Simulation summary

Task: estimate the r2SCAN+SOC result for Zr substituting for La in LaYBi (I4/mmm) (1 in 10) (remark: doubtful: it includes the strain energy of another functional's geometry).
Answer: substitution energy 0.80 eV

Task: estimate the DFT-PBEsol result for Al$_{\mathrm{Hg}}$ in Ag$_2$HgI$_4$ (P$\bar{4}$2m) (on 1 of 4 sublattice sites).
Answer: substitution energy -0.13 eV

Q: What does DFT-HSE06 give for Cr substituting for Au in AuIn2 (Fm-3m) (1 in 8)?
A: The substitution energy is 1.31 eV.

Q: What does DFT-r2SCAN give for Al$_{\mathrm{Ga}}$ in Ca$_3$Mg$_2$Ga (C2/m) (on 1 of 6 sublattice sites)?
A: The substitution energy is 0.54 eV.

Q: What does DFT-HSE06 give for Zn$_{\mathrm{Al}}$ in beta-Mn-type Mo$_3$Al$_2$C (on 1 of 16 sublattice sites) (remark: doubtful: the cells may differ in a second way, such as a distortion that only some of them made, so their differences needn't come from the stated change)?
A: The substitution energy is 0.00 eV.

Task: estimate the PET-OMat-S (machine-learned potential) result for As$_{\mathrm{P}}$ in Pa$_3$P$_4$ (I$\bar{4}$3d) (on 1 of 16 sublattice sites).
Answer: substitution energy 0.49 eV

Q: What does r2SCAN+D3(BJ)-ATM+SOC give for Sb substituting for Si (next to 4 Hf and 4 Si) in HfSi2 (C2/c) (1 in 20) (remark: doubtful: it includes the strain energy of another functional's geometry)?
A: The substitution energy is 1.15 eV.

Task: estimate the PET-OMAD-S (machine-learned potential) result for Br$_{\mathrm{Te}}$ (site 1 of 2) in Hf$_4$SnSe$_8$Te$_2$ (P3m1) (on 1 of 6 sublattice sites) (remark: doubtful: it includes the strain energy of another functional's geometry).
Answer: substitution energy -0.96 eV

Task: estimate the DFT-HSE06 result for Cd substituting for Mg in Mg2Rh (I4/mcm) (1 in 16).
Answer: substitution energy 0.32 eV

Q: What does MACE-MPA-0 (machine-learned potential) give for Se substituting for Si (site 2 of 2) in coesite (SiO2) (C2/c) (1 in 8)?
A: The substitution energy is 8.43 eV.

Q: What does r2SCAN+D3(BJ) give for In substituting for Mo (next to 2 Mo, 5 Se and 1 Te) in Mo2Se3Te (Pm) (1 in 8)?
A: The substitution energy is 1.74 eV.

Q: What does r2SCAN+rVV10 give for Sn$_{\mathrm{In}}$ (site 2 of 6) in In$_6$NP$_3$As$_2$ (Pm) (on 1 of 12 sublattice sites)?
A: The substitution energy is 0.53 eV.

Q: What does DFT-PBEsol give for Er$_{\mathrm{Al}}$ (4-fold site) in theta-Al$_2$O$_3$ (on 1 of 24 sublattice sites)?
A: The substitution energy is 1.41 eV.

Task: estimate the PET-MAD-S 1.6 (machine-learned potential) result for Cu$_{\mathrm{Au}}$ (site 2 of 2) in ScRhAu$_2$ (I$\bar{4}$m2) (on 1 of 16 sublattice sites).
Answer: substitution energy 0.47 eV

Task: estimate the DFT-PBEsol result for Mo substituting for Co in HfCo2 (Fd-3m) (1 in 16).
Answer: substitution energy 0.64 eV

Task: estimate the DFT (LDA) result for As substituting for Se (next to 1 Cd and 3 Mg) in MgCdZnSe3 (P3m1) (1 in 12) (remark: doubtful: it includes the strain energy of another functional's geometry).
Answer: substitution energy 2.49 eV